Calculated properties

formula & symmetry & case & functional & deformation potential Ξ of the conduction band [eV] \\
\hline
Cu3TaTe2Se2 & Cmm2 & temperature: 900, bands: hse06, carriers: electrons, doping: 19 & strained cells' levels (r2SCAN, without spin-orbit coupling) & 1.6 \\
Te8S & C2, No. 5 & temperature: 900, bands: hse06, carriers: electrons, doping: 19 & strained cells' levels (r2SCAN, without spin-orbit coupling) & 1.5 \\
TaHfCu6Te7I & R3m, No. 160 & temperature: 300, bands: hse06, carriers: electrons, doping: 19 & strained cells' levels (r2SCAN, without spin-orbit coupling) & 0.6 \\
SiTe2 & I-42d, No. 122 & temperature: 900, bands: hse06, carriers: electrons, doping: 19 & strained cells' levels (r2SCAN, without spin-orbit coupling) & 1.0 \\
MoO3 & R3, No. 146 & temperature: 900, bands: hse06, carriers: electrons, doping: 19 & strained cells' levels (r2SCAN, without spin-orbit coupling) & 1.1 \\
Cu3PSe3S & Cm, No. 8 & - & strained cells' levels (r2SCAN, without spin-orbit coupling) & 5.3 \\
Ag2Te17 & C2 & temperature: 600, bands: hse06, carriers: electrons, doping: 19 & strained cells' levels (r2SCAN, without spin-orbit coupling) & 1.9 \\
La2GeI2 & R-3m, No. 166 & temperature: 900, bands: hse06, carriers: electrons, doping: 19 & strained cells' levels (r2SCAN, without spin-orbit coupling) & 2.1 \\